Calculated properties

| formula | space group | case | theory | remark | result | experiment |
|---|---|---|---|---|---|---|
| Na2CrO4 | Fd-3m, no. 227 | - | HSE06 hybrid DFT | - | theoretical least direct gap 4.17 eV | - |
| MgCd2WO6 | R3, no. 146 | - | r2SCAN meta-GGA | - | electronic permittivity by r2SCAN 4.68 | - |
| KAsF4 | P21 | - | r2SCAN meta-GGA | - | theoretical band gap 5.3 eV | - |
| Na2FeInO4 | P2/m, no. 10 | - | r2SCAN meta-GGA | - | net magnetic moment 0.0 μB per atom | - |
| BiI3-type FeCl3 | - | - | r²SCAN+U | - | density 2.72 g/cm³; energy above competing phases -82 meV/atom | density = 2.904 g/cm³ (molysite) |
| Cr5CoB4 | P4/m | - | DFT (PBE) | - | density 6.80 g/cm³; energy above competing phases 14 meV/atom; cohesive energy 5.49 eV/atom; states at Fermi level 0.81 per eV per atom | - |
| AcAlF6 | R-3, no. 148 | - | r²SCAN+rVV10 | - | volume 12 Å³ per atom | - |
| CsAg3Te2 | P-3m1, no. 164 | - | r2SCAN meta-GGA | - | density 6.60 g/cm³; cohesive energy 2.75 eV/atom | - |
| Mg3Be2Te5 | P21, no. 4 | - | HSE06 hybrid DFT | - | theoretical least direct gap 3.58 eV | - |
| SrSiTeO6 | P312, no. 149 | - | HSE06 hybrid DFT | - | theoretical least direct gap 5.61 eV | - |
| MgSe2I | P2, no. 3 | - | HSE06 hybrid DFT | - | theoretical band gap 1.8 eV | - |
| G-phase Sc6Ni16Si7 | - | - | r2SCAN meta-GGA | the magnetic order is undecided | largest atomic moment 0.04 μB; magnetisation 0.03 T; size of the spin polarisation at Fermi level 3 %; lead of parallel spins over the best other order 3 meV per magnetic atom | - |
| Mn3CrO6 | C2/m, no. 12 | - | r²SCAN+U | - | formation energy -2.0 eV per atom | - |
| MnO | P1 | - | HSE06 hybrid DFT | - | band gap by HSE06 1.02 eV | MnO (Fm-3m): band gap = 3.7 eV |
| Ag2RuO4 | Fd-3m | double counting: following, kelvin: 600 | PBEsol+DMFT at 600 K, paramagnetic | - | gap of the paramagnet by DMFT 0.0 eV; paramagnet's largest lasting local moment along one axis by DMFT 0.7 μB; largest instantaneous local moment along one axis by DMFT 1.73 μB | - |
| VBr2 | P-3m1, no. 164 | - | r²SCAN+U+rVV10 | - | spin polarisation of a current along its best direction 0.0 %; largest altermagnetic splitting 0.00 eV; mean altermagnetic splitting 0.000 eV | - |
| MgBe4TeSe4 | P21, no. 4 | - | DD-RSH-CAM with spin-orbit coupling | - | theoretical excess of the least direct gap over the band gap by DD-RSH-CAM 0.15 eV | - |
| AgBS2 | I-42d, no. 122 | - | HSEsol | - | theoretical least direct gap 2.94 eV; density 4.85 g/cm³; energy above competing phases -11 meV/atom | - |
| BaTaO2F3 | P4/nmm, no. 129 | - | r²SCAN+rVV10 | - | net magnetic moment 0.0 μB per atom | - |
| Na2ThS3 | C2/m, no. 12 | - | the Bethe-Salpeter equation (on r²SCAN's bands) | - | binding energy of the lowest singlet exciton by the Bethe-Salpeter equation 0.576 eV; height of the first bright exciton above the lowest singlet 0.000 meV; total oscillator strength of the first bright exciton 0.40 per nm³; best-polarised oscillator strength of the first bright exciton 1.2 per nm³; height of the lowest singlet exciton above the lowest triplet 244.0 meV | - |
| Bi3TeSe2F3 | Cm | - | HSE06 hybrid DFT | - | theoretical band gap 1.6 eV | - |
| pyrite-type FeO2 | - | - | r2SCAN meta-GGA | - | formation energy -1.2 eV per atom | - |
| PbTcO3 | Imma, no. 74 | - | DFT (PBEsol) | - | density 9.52 g/cm³ | - |
| VO2(M1) | P21/c | - | r²SCAN+U | - | density 4.64 g/cm³; energy above competing phases -10 meV/atom | density = 4.65 g/cm³ (monoclinic, X-ray density) |